DFT results

Cs2CuFeF6 (No. 164)
functional: r²SCAN
magnetic moment: 0.5 μB per atom